DFT results

According to MACE-MPA-0 (machine-learned potential), TaPO (P21/c) has an energy of formation of -1.52 eV/atom.
According to MS2, MoW2NbS8 (P-6m2) (remark: doubtful: it includes the strain energy of another functional's geometry) has an energy of formation of -0.89 eV/atom.
According to PBE, Sn2Mn3Mo3 (Pm) (remark: doubtful: it includes the strain energy of another functional's geometry) has an energy of formation of 0.24 eV/atom.
According to SevenNet-0 (machine-learned potential), CuCo (Pm-3m) has an energy of formation of 0.23 eV/atom.